First-principles data

Crystal; Symmetry; Case; Method; Remark; top zone-centre optical mode [1/cm]
ottemannite (Sn2S3); Pnma; +1% uniaxial strain along [010]; PET-MAD-S 1.6 (machine-learned potential); without LO-TO splitting; 322
Ca3AlAsO3; P63/mmc; -; PBEsol; without LO-TO splitting; 960